r2SCAN on HSE06 geometries predicts that the P–C complex (P_Si–C_N) in Si₂N₂O (No. 36) (charge -1, spin 1/2, about C1 symmetry, nucleus: Si with 1 O at 1.63 Å and 3 N at 1.71 to 1.74 Å, 3.0 Å from the atom with the most spin) (remark: this charge is never the stable one) has a Voronoi spin population of the atom of 0.012 electrons.

r2SCAN+rVV10 on rev-vdW-DF2 geometries predicts that an ordered monolayer of the carboxylic acid C12H24O2 (R-COOH → RCOO* + H*, R = undecyl, H* on a surface anion) on clean (101̄0) facet of AlN (remark: this kind of calculation missed its lab check) has a grafting density giving the lowest per-molecule energy (of 2.59, 3.24 and 4.32) of 3.24 molecules/nm².

r2SCAN with HSE06 band edges gives a Zr-on-Ti substitution (Zr_Ti) in rhombohedral BaTiO₃ (best-case growth conditions for incorporation, μ_Zr = -1.22 eV and μ_Ti = -0.29 eV with the elemental standard states as zero) (remark: not checked against measurements) a formation energy in the 0 charge state with the Fermi level at the valence band maximum of 0.10 eV and a formation energy with the Fermi level at midgap of 0.10 eV.

HSE06 on r2SCAN+rVV10 geometries gives anion-site P-doped (4.17%) layered hexagonal Al₀.₆₇Sc₀.₃₃N, constrained flat (0 GPa, Al₃₂Sc₁₆P₂N₄₆ quasirandom supercell, single configuration) (remark: not checked against measurements) a VBM relative to wurtzite, aligned at the anions of 0.53 eV and a ΔCBM vs. wurtzite, anion alignment of -0.27 eV.

rev-vdW-DF2 gives Si3H8 adsorbed on Ni/Si-terminated NiSi(111) precovered with 1.9 dmap per nm² (1.54 nm² cell, dmap: 1-dimethylamino-2-propoxide) (remark: an adsorbed state may be short-lived; it may split as it lands; the layer has a lower arrangement that the search missed) a q_Bader(ads) of -0.05 e, a ΔWF on adsorption of 0.87 eV and a harmonic ν_max of the adsorbate of 2181 cm⁻¹.

rev-vdW-DF2 gives adsorbed (CH₃)₃CNH₂ on Ru(0001) with preadsorbed CH₂CHCH₂ at 2.9 per nm² (supercell area of 1.02 nm²) a shortest interfacial N–Ru bond, adsorbate N to surface Ru of 2.28 Å, a longest C-C bond length in the adsorbate of 1.54 Å and an intra-adsorbate C–N bond length of 1.50 Å.

r2SCAN+rVV10 gives cation-deficient wurtzite Zn₀.₆₇Mg₀.₃₃O with 6.25% of cation sites vacant to compensate In on 12.5% of cation sites (0 GPa, Zn₂₃Mg₁₆In₆O₄₈ quasirandom supercell, single configuration) a volume per cation of 23.82 Å³, a c/a ratio of 1.477 and a mean u parameter of 0.4285.

HSE06 + transition-state theory with a kT/h prefactor gives dangling bond on a silicon atom with two Si and one O nearest neighbors, in the vicinity of the interface of the Si(001)/SiO₂/HfO₂ stack (0.6 Å into the Si from interface 1, the upper (001) face of Si against SiO2, total charge +1, reaction: Si-H → bare Si + H in a nearby bond) (remark: one path at one site in one model; the products have a lower arrangement; this method missed its lab check) a log10(k_reverse [s⁻¹]) at 125 °C, incl. ZPE of 6.6 and a log10(k_reverse [s⁻¹]) at 400 °C, incl. ZPE of 9.4.

r2SCAN molecular dynamics gives one impact of a neutral 5 eV H atom on restructured amorphous Si₃N₄ with fluorine and NH (normal incidence, aimed 0.1 Å from the highest Si atom, on a line passing 0.69 Å from an F 0.6 Å above the top and 0.10 Å from an Si 0.8 Å below the top, slab at 0 K, depths below the host's highest atom, negative above it) (remark: the total energy wasn't well conserved; one trajectory, not a mean; a learned potential made the glass) a kinetic energy of the substrate at t = 0.3 fs of 0.00 eV, a kinetic energy of the substrate at t = 2.3 fs of 0.00 eV, a kinetic energy of the substrate at t = 4.4 fs of 0.00 eV, a kinetic energy of the substrate at t = 6.6 fs of 0.01 eV, a kinetic energy of the substrate at t = 9.5 fs of 0.15 eV and a kinetic energy of the substrate at t = 12.3 fs of 0.35 eV.

DFT-HSE06 gives the Sc–Al complex (Sc_Si–Al_Si) in 4H-SiC (No. 186) (4H polytype, charge -1, spin 1/2, on the hexagonal site of Si and the quasi-cubic site of Si, about Cs symmetry, nucleus: Sc with 4 C at 2.09 to 2.17 Å, part of the defect, 2.14 Å from the atom with the most spin) a Voronoi spin population of the atom of 0.103 electrons, an atomic s spin population ρs (PAW sphere) of 0.007 electrons, a spin-up minus spin-down p occupation in the atom's PAW sphere of 0.031 electrons and a d contribution to the site's PAW-sphere spin magnetisation of 0.099 electrons.

DD-r2SCAN predicts that the H–Ta complex (Hᵢ–Ta_Hf) in monoclinic HfO₂ (N↑ − N↓ equivalent to 1 μB at q = +1 and 0 μB at q = 0, higher-lying local minimum at q = +1) (remark: one charge is never the lowest (negative U); a lower electronic state was found; one vibration describes it poorly; such values missed their lab check) has a Huang–Rhys factor S for relaxation in charge state +1 from the geometry of charge state 0 of 26, an effective phonon frequency ħΩ for charge state +1 in the +1/0 configuration coordinate diagram of 87 meV, a Huang–Rhys factor S for relaxation in charge state 0 from the geometry of charge state +1 of 48 and an effective phonon frequency ħΩ for charge state 0 in the +1/0 configuration coordinate diagram of 71 meV.

rev-vdW-DF2 gives PtCl2(CO)2 adsorbed on Si-terminated PtSi(011) (axes b < a < c) precovered with 3.8 CH3 per nm² (supercell area of 1.58 nm²) (remark: the layer rearranges into a higher form than its reference, and a lower one may exist; an adsorbed state may be short-lived; it may split as it lands) a shortest interfacial Pt–Si bond, adsorbate Pt to surface Si of 2.44 Å, a shortest Pt(adsorbate)–Pt(surface) bond length of 2.78 Å, a shortest interfacial C–Si bond, adsorbate C to surface Si of 1.92 Å, a shortest interfacial Cl–Pt bond, adsorbate Cl to surface Pt of 2.69 Å, a longest platinum-carbon bond length in the adsorbate of 2.08 Å and a longest carbon-oxygen bond length in the adsorbate of 1.19 Å.